DFT results

Calculations on LaPd₂Ge₂ (I4/mmm) (geometry optimized at the r²SCAN level) with PBEsol + Boltzmann transport with a constant mean free path (remark: not checked against measurements) yield a transverse orbital magnetoresistance Δρ/ρ at Bλ = 100 T nm (averaged over three axes) of 0.74 %, a transverse orbital magnetoresistance Δρ/ρ at Bλ = 1000 T nm (averaged over three axes) of 21 %, an ordinary (orbital) longitudinal magnetoresistance averaged over three axes at a field–mean-free-path product of 100 T nm of 0.27 % and an ordinary (orbital) longitudinal magnetoresistance averaged over three axes at a field–mean-free-path product of 1000 T nm of 8.5 %.

Calculations on Ni3C (R-3c) (r2SCAN structure) with PBEsol + Boltzmann transport with a constant mean free path (remark: not checked against measurements) yield a transverse orbital magnetoresistance Δρ/ρ at Bλ = 100 T nm (averaged over three axes) of 1.1 %, a transverse orbital magnetoresistance Δρ/ρ at Bλ = 1000 T nm (averaged over three axes) of 27 %, an ordinary (orbital) longitudinal magnetoresistance averaged over three axes at a field–mean-free-path product of 100 T nm of 0.54 % and an ordinary (orbital) longitudinal magnetoresistance averaged over three axes at a field–mean-free-path product of 1000 T nm of 11 %.